DFT results

Br<sub>3</sub>Mo in Pmmn, #59, V<sub>Mo</sub><sup>0</sup> center, 32 atoms/cell / rVV10 / mean outward shift of the defect site's first shell of neighbours -0.046 Å / largest shift of a host atom 0.257 Å
Bi<sub>4</sub>Sb<sub>2</sub>SeTe<sub>8</sub> in P3m1, #156, V<sub>Bi</sub><sup>0</sup> center (site 2 of 4), 45 atoms/cell / r2SCAN+D3(BJ) / mean outward shift of the defect site's first shell of neighbours -0.056 Å / largest shift of a host atom 0.311 Å
HfPdSi in P2<sub>1</sub>/m, #11, V<sub>Si</sub><sup>0</sup> center (next to 6 Hf and 3 Pd), 36 atoms/cell / r2SCAN / mean outward shift of the defect site's first shell of neighbours -0.061 Å / largest shift of a host atom 0.152 Å
N<sub>6</sub>Nb<sub>5</sub>Zr in P-6m2, #187, V<sub>Nb</sub><sup>0</sup> center (site 3 of 3), 48 atoms/cell / r2SCAN / mean outward shift of the defect site's first shell of neighbours 0.052 Å / largest shift of a host atom 0.084 Å
Nb<sub>3</sub>Si<sub>4</sub>Ti<sub>3</sub> in Amm2, #38, V<sub>Ti</sub><sup>0</sup> center (6-fold site), 30 atoms/cell / r2SCAN / mean outward shift of the defect site's first shell of neighbours -0.105 Å / largest shift of a host atom 0.176 Å
FeGa<sub>2</sub>Pt<sub>9</sub> in P4/mmm, #123, V<sub>Pt</sub><sup>0</sup> center (site 3 of 4), 48 atoms/cell / r2SCAN (remark: not the ground state) / mean outward shift of the defect site's first shell of neighbours -0.071 Å / largest shift of a host atom 0.100 Å
Pt<sub>3</sub>S<sub>4</sub>Se<sub>4</sub>Sn in P3m1, #156, S<sub>Pt</sub><sup>0</sup> center (site 2 of 3), 48 atoms/cell / r2SCAN+D3(BJ) / mean outward shift of the defect site's first shell of neighbours 0.068 Å / largest shift of a host atom 0.085 Å
Al<sub>5</sub>As<sub>6</sub>In in R3, #146, V<sub>Al</sub><sup>0</sup> center (site 1 of 3), 24 atoms/cell / r2SCAN / mean outward shift of the defect site's first shell of neighbours -0.152 Å / largest shift of a host atom 0.205 Å
Ca3Au4Ge2 in C2/m, neutral Ge vacancy, 36-atom cell / r2SCAN / mean outward shift of the defect site's first shell of neighbours 0.096 Å / largest shift of a host atom 0.246 Å
AlMgScY in F-43m, #216, Al<sub>Y</sub><sup>0</sup> center, 32 atoms/cell / r2SCAN / mean outward shift of the defect site's first shell of neighbours -0.165 Å / largest shift of a host atom 0.166 Å
FeCoNiGa in I-4m2, neutral Fe-on-Ga antisite, 32-atom cell / PBEsol / mean outward shift of the defect site's first shell of neighbours -0.023 Å / largest shift of a host atom 0.046 Å
ordered W<sub>0.5</sub>Mo<sub>0.5</sub>S<sub>1.5</sub>Se<sub>0.5</sub> in Cm, #8, Se<sub>S</sub><sup>0</sup> center (site 2 of 3), 36 atoms/cell / r2SCAN+D3(BJ) / mean outward shift of the defect site's first shell of neighbours 0.011 Å / largest shift of a host atom 0.039 Å
Ti2NiAl in I4/mmm, neutral Ni vacancy, 32-atom cell / r2SCAN / mean outward shift of the defect site's first shell of neighbours -0.071 Å / largest shift of a host atom 0.216 Å
OPrSbZn in P4/nmm, #129, V<sub>O</sub><sup>0</sup> center, 32 atoms/cell / PBEsol / mean outward shift of the defect site's first shell of neighbours 0.116 Å / largest shift of a host atom 0.117 Å
ordered In<sub>0.5</sub>Ga<sub>0.5</sub>P<sub>0.25</sub>As<sub>0.75</sub> in Pm, #6, V<sub>In</sub><sup>0</sup> center (next to 3 As and 1 P), 32 atoms/cell / r2SCAN / mean outward shift of the defect site's first shell of neighbours -0.311 Å / largest shift of a host atom 0.494 Å
Nb<sub>5</sub>S<sub>2</sub> in I4/mmm, #139, V<sub>Nb</sub><sup>0</sup> center (4-fold site), 35 atoms/cell / r2SCAN / mean outward shift of the defect site's first shell of neighbours -0.046 Å / largest shift of a host atom 0.109 Å